At the r²SCAN-L level, CoMgB [P4/nmm] shows an electronic DOS in a window of about ±0.4 eV centered on the Fermi energy of 0.266 states/eV per atom.
According to r2SCAN, In2MnS2Se2 [Cm] has an electronic DOS in a window of about ±0.4 eV centered on the Fermi energy of 0.087 states/eV per atom and a highest spin moment of any atom of 4.187 μB.
According to r²SCAN+rVV10, neutral V_Sr (site 2 of 2) in SnFe2Sr3O9 [P-3] (45-atom cell) has an electronic DOS in a window of about ±0.4 eV centered on the Fermi energy of 0.187 states/eV per atom, a spin polarization ratio near the Fermi energy of 33.96 %, a total magnetic moment per cell of 22.03 μB and a highest spin moment of any atom of 3.504 μB.
At the PBEsol level, In3Ir [Pnma] shows an electronic DOS in a window of about ±0.4 eV centered on the Fermi energy of 0.385 states/eV per atom.
According to HSE06, Pt substituting for Al in Mo3Al2C [P4132] (12.5% Pt) (remark: doubtful: the cells may differ in a second way, such as a distortion that only some of them made, so their differences needn't come from the stated change) has an electronic DOS in a window of about ±0.4 eV centered on the Fermi energy of 0.431 states/eV per atom.
According to HSE06, a neutral Nb vacancy in Ti2TaNbC4 [Pmmm] (32-atom cell) has an electronic DOS in a window of about ±0.4 eV centered on the Fermi energy of 0.194 states/eV per atom.
At the BEEF-vdW level, Sn_Bi in Bi2In2Ba2P [C2/m] (1 in 8) shows an electronic DOS in a window of about ±0.4 eV centered on the Fermi energy of 0.311 states/eV per atom.
At the HSE06 level, Hf2SiGe [P4/mmm] shows an electronic DOS in a window of about ±0.4 eV centered on the Fermi energy of 0.171 states/eV per atom and an enthalpy of mixing ΔH_mix from the Fm-3m end members HfSi and HfGe of 2.434 meV/atom.